Calculated properties

[HISS] scandium carbide Sc3C2 [C2/m]: D(E) averaged from about 0.4 eV below to about 0.4 eV above E_F = 0.209 states/eV per atom
[TPSS] rutile WO2 [P42/mnm]: D(E) averaged from about 0.4 eV below to about 0.4 eV above E_F = 0.266 states/eV per atom
[HSE06 hybrid DFT] intermetallic BaSrAg2Ga6 [Amm2]: D(E) averaged from about 0.4 eV below to about 0.4 eV above E_F = 0.326 states/eV per atom, shear modulus (VRH average) = 26.72 GPa, aggregate Young's modulus Y (VRH) = 68.26 GPa, largest normal-mode wavenumber at the simulation cell's Brillouin-zone center = 203.0 cm⁻¹, Poisson's ratio (Voigt–Reuss–Hill average) = 0.278, v_L (polycrystal) = 3.701 km s⁻¹
[HSE06 hybrid DFT] tantalum niobium hafnium carbide Ta2Nb3HfC6 [P3m1], fixed Ta2Nb3VC6 cell: D(E) averaged from about 0.4 eV below to about 0.4 eV above E_F = 0.258 states/eV per atom
[rev-vdW-DF2] Nb2CN [Imm2]: D(E) averaged from about 0.4 eV below to about 0.4 eV above E_F = 0.493 states/eV per atom
[optPBE-vdW] intermetallic HfZr2Rh6Ga3 [Immm]: D(E) averaged from about 0.4 eV below to about 0.4 eV above E_F = 0.331 states/eV per atom
[DFT-LDA] niobium silver chloride Nb2AgCl12 [P-1] (remark: doubtful: the average over energy may be far from the value at the Fermi level itself, and can even change the other way): D(E) averaged from about 0.4 eV below to about 0.4 eV above E_F = 0.299 states/eV per atom
[HSE06 hybrid DFT] BaNbP2O8 [C2/m], +1.5% uniaxial strain along [100] (remark: doubtful: a missing or small moment may come from starting with too little spin, or none): D(E) averaged from about 0.4 eV below to about 0.4 eV above E_F = 0.168 states/eV per atom
[SG4] Ga2AlN2As [P3m1]: D(E) averaged from about 0.4 eV below to about 0.4 eV above E_F = 0.151 states/eV per atom
[DFT (PBEsol)] calcium niobium oxide CaNbO3 [I4/mcm]: D(E) averaged from about 0.4 eV below to about 0.4 eV above E_F = 0.309 states/eV per atom
[optB88-vdW] Sc3Hf2AlRh6 [Immm]: D(E) averaged from about 0.4 eV below to about 0.4 eV above E_F = 0.594 states/eV per atom
[r2SCAN+SOC] intermetallic IrPtAl2 [Cmme]: D(E) averaged from about 0.4 eV below to about 0.4 eV above E_F = 0.406 states/eV per atom
[DFT (PBEsol)] intermetallic RhPdZnGa [Cmm2]: D(E) averaged from about 0.4 eV below to about 0.4 eV above E_F = 0.342 states/eV per atom
[DFT (PBEsol)] Ge5Sb3 [Pm-3m]: D(E) averaged from about 0.4 eV below to about 0.4 eV above E_F = 0.487 states/eV per atom, largest normal-mode wavenumber at the simulation cell's Brillouin-zone center = 159.1 cm⁻¹
[r2SCAN-L] intermetallic ZrAu [P4/nmm]: D(E) averaged from about 0.4 eV below to about 0.4 eV above E_F = 0.534 states/eV per atom
[HSE06 hybrid DFT] Sc3WZn2 [P4/mmm] (remark: doubtful: it relaxed to a cell whose proportions differ from the given one's by over 8%): D(E) averaged from about 0.4 eV below to about 0.4 eV above E_F = 0.708 states/eV per atom
[optB88-vdW] Ta4Se3S5 [P3m1], fixed Pd4Se3S5 cell: D(E) averaged from about 0.4 eV below to about 0.4 eV above E_F = 0.684 states/eV per atom
[WC] magnesium yttrium oxide MgY3O [Pm-3m]: D(E) averaged from about 0.4 eV below to about 0.4 eV above E_F = 0.749 states/eV per atom
[HSE06 hybrid DFT] Zr3CuAu2Ga3Sn3 [P-1], -2% biaxial strain in the (010) plane: D(E) averaged from about 0.4 eV below to about 0.4 eV above E_F = 0.317 states/eV per atom, ΔE vs. the undeformed cell = 8.202 meV/atom, average in-plane stress (σ_xx + σ_yy)/2 (tensile > 0) = -3.393 GPa
[HSE06 hybrid DFT] Sr2Ir2Zn3Cd [Pm]: D(E) averaged from about 0.4 eV below to about 0.4 eV above E_F = 0.410 states/eV per atom, enthalpy of mixing ΔH_mix from the R3m end members SrIrZn2 and SrIrCd2 = 28.01 meV/atom
[PBEsol+SOC] lanthanum neodymium indium oxide LaNdIn2O2 [Imma]: D(E) averaged from about 0.4 eV below to about 0.4 eV above E_F = 1.276 states/eV per atom, maximum local spin moment = 2.916 Bohr magnetons, magnitude of the largest atomic orbital magnetic moment = 2.218 Bohr magnetons, enthalpy of mixing ΔH_mix from the P4/nmm end members LaInO and NdInO = 5.977 meV/atom
[MS0] Nb8AsP7 [Cmm2]: D(E) averaged from about 0.4 eV below to about 0.4 eV above E_F = 0.213 states/eV per atom
[LAK] Ta5Au [P2/m]: D(E) averaged from about 0.4 eV below to about 0.4 eV above E_F = 0.864 states/eV per atom
[DFT-LDA] intermetallic Ni3In2Sn [R32]: D(E) averaged from about 0.4 eV below to about 0.4 eV above E_F = 0.512 states/eV per atom
[DFT-LDA] MgMoSe4 [C2/c], +1.5% biaxial strain in the (010) plane: D(E) averaged from about 0.4 eV below to about 0.4 eV above E_F = 0.344 states/eV per atom, ΔE vs. the undeformed cell = 2.453 meV/atom, average in-plane stress (σ_xx + σ_yy)/2 (tensile > 0) = 1.170 GPa
[DFT (PBEsol)] silver boride Ag2B [Pnnm], fixed Pd2B cell: D(E) averaged from about 0.4 eV below to about 0.4 eV above E_F = 0.475 states/eV per atom, largest normal-mode wavenumber at the simulation cell's Brillouin-zone center = 637.8 cm⁻¹
[PBEsol+D3(BJ)] C5Bi4 [R3c] (remark: doubtful: it relaxed to a cell whose proportions differ from the given one's by over 8%): D(E) averaged from about 0.4 eV below to about 0.4 eV above E_F = 0.326 states/eV per atom
[WC] RuTe2 [Pa-3], at 3 GPa: D(E) averaged from about 0.4 eV below to about 0.4 eV above E_F = 0.619 states/eV per atom
[HSE06 hybrid DFT] intermetallic CrCu5 [Cmmm]: D(E) averaged from about 0.4 eV below to about 0.4 eV above E_F = 0.233 states/eV per atom, maximum local spin moment = 3.895 Bohr magnetons
[DFT (PBEsol)] Re4S4Te3Se [R3m]: D(E) averaged from about 0.4 eV below to about 0.4 eV above E_F = 0.190 states/eV per atom, shear modulus (VRH average) = 47.21 GPa, aggregate Young's modulus Y (VRH) = 119.4 GPa, largest normal-mode wavenumber at the simulation cell's Brillouin-zone center = 453.8 cm⁻¹, enthalpy of mixing ΔH_mix from the F-43m end members ReSTe and ReSSe = 9.81 meV/atom, Poisson's ratio (Voigt–Reuss–Hill average) = 0.265
[HSE06 hybrid DFT] HfZr2BC [C2/c]: D(E) averaged from about 0.4 eV below to about 0.4 eV above E_F = 0.329 states/eV per atom, shear modulus (VRH average) = 109.2 GPa, aggregate Young's modulus Y (VRH) = 265.7 GPa, largest normal-mode wavenumber at the simulation cell's Brillouin-zone center = 618.8 cm⁻¹, enthalpy of mixing ΔH_mix from the Immm end members HfZr2C2 and HfZr2B2 = -7.301 meV/atom, Poisson's ratio (Voigt–Reuss–Hill average) = 0.216
[r2SCAN meta-GGA] intermetallic CoCu5 [C2/m]: D(E) averaged from about 0.4 eV below to about 0.4 eV above E_F = 0.384 states/eV per atom, DOS spin polarization near E_F = -27.23 %, largest normal-mode wavenumber at the simulation cell's Brillouin-zone center = 265.6 cm⁻¹, maximum local spin moment = 1.893 Bohr magnetons